Computed values

| Crystal | System | Theory | Remark | Initial-state O 1s binding-energy shift (relative to its element's mean in the defect-free film) [eV] | Initial-state O 1s binding-energy shift (relative to the same atom without the defect) [eV] |
|---|---|---|---|---|---|
| amorphous InGaZnO4 with a low mass density of 5.24 g cm⁻³ | O atom (bonded to 2 Ga and 1 Zn; 2.67 Å from the defect) at an O vacancy holding one H (charge +1; as H on metal; the missing O was bonded to 2 Ga and 1 Zn; nearest metals Ga at 1.8 Å, Ga at 1.9 Å, Zn at 2.6 Å, Zn at 3.0 Å and Zn at 3.2 Å) | r²SCAN | not checked against measurements; a learned potential made the glass; without the cell's charged background, about 0.2 eV higher per unit of positive charge; with the core hole its sign may differ | 0.24 | 0.35 |